DFT results

[rev-vdW-DF2] breakdown of CCC already adsorbed on nickel (111) into C2* and adsorbed C (remark: the surface itself rearranges): breaking C–C bond length in the transition state = 1.69 angstrom, magnitude of the imaginary vibrational wavenumber at the saddle point, slab kept rigid = 85 1/cm, Bader charge on the adsorbate in the transition state (net) = -1.25 e, ΔE_ZPE‡ for the forward reaction = -0.04 eV
[rev-vdW-DF2] the reaction CHCHCHCHC* → CHCHCHC* + CH* on Al/Cu-terminated η2-CuAl(001) (axes b < c < a): breaking C–C bond length in the transition state = 2.57 angstrom, magnitude of the imaginary vibrational wavenumber at the saddle point, slab kept rigid = 110 1/cm, Bader charge on the adsorbate in the transition state (net) = -3.55 e, ΔE_ZPE‡ for the forward reaction = -0.13 eV
[rev-vdW-DF2] splitting of CHCHCCHCHCHC* into co-products CCHCHCHC* and C2H2* on the (100) face of rhodium: breaking C–C bond length in the transition state = 2.00 angstrom, magnitude of the imaginary vibrational wavenumber at the saddle point, slab kept rigid = 455 1/cm, Bader charge on the adsorbate in the transition state (net) = -0.90 e, ΔE_ZPE‡ for the forward reaction = -0.08 eV
[rev-vdW-DF2] the reaction CH2CCHC* → CH2C* + CHC* on Ir(111) precovered with 3.9 O per nm², 1.03 nm² cell: breaking C–C bond length in the transition state = 2.09 angstrom, magnitude of the imaginary vibrational wavenumber at the saddle point, slab kept rigid = 450 1/cm, Bader charge on the adsorbate in the transition state (net) = -0.58 e, ΔE_ZPE‡ for the forward reaction = -0.11 eV